LDA predicts that C4Br6 [C2/m] (remark: without LO-TO splitting) has a highest Γ-point phonon frequency of 2230 cm-1.

PBEsol gives BaGd₂Se₃ [#164] (remark: not the ground state; without LO-TO splitting) a highest Γ-point phonon frequency of 179 cm-1.

PET-OMat-S (machine-learned potential) gives VCoFe₆Pt₂Ni₆ [#8] (remark: without LO-TO splitting) a highest Γ-point phonon frequency of 271 cm-1.

PET-OMat-S (machine-learned potential) gives Zr2IrPd3Si4 [P-4m2] (remark: without LO-TO splitting) a highest Γ-point phonon frequency of 442 cm-1.

PET-MAD-S 1.6+D3(BJ) (machine-learned potential) gives AlAgMo₂O₈ [#164] (remark: without LO-TO splitting) a highest Γ-point phonon frequency of 983 cm-1.

HISS gives PbZrN2 [R-3m] (remark: without LO-TO splitting) a highest Γ-point phonon frequency of 593 cm-1.

r²SCAN predicts that alpha-trilithium nitride (-2% isotropic strain within the (0001) plane) (remark: without LO-TO splitting) has a highest Γ-point phonon frequency of 673 cm-1.

HSE06 gives HfMn₂Sb₂ [#139] (remark: without LO-TO splitting) a highest Γ-point phonon frequency of 256 cm-1.

PET-MAD-S 1.6 (machine-learned potential) predicts that ordered Mg₀.₆Hg₀.₄S₀.₆Te₀.₄ [#119] (remark: without LO-TO splitting) has a highest Γ-point phonon frequency of 334 cm-1.

PBEsol predicts that AgNi₂IO₆ [#146] (remark: not the ground state; without LO-TO splitting) has a highest Γ-point phonon frequency of 564 cm-1.

EAM (force field) gives Pt₂Pd₂Ni₅ [#12] (remark: without LO-TO splitting) a highest Γ-point phonon frequency of 249 cm-1.

CHGNet 0.3.0 (machine-learned potential) gives Ca3CoNb2O9 [P-3m1] (remark: without LO-TO splitting) a highest Γ-point phonon frequency of 909 cm-1.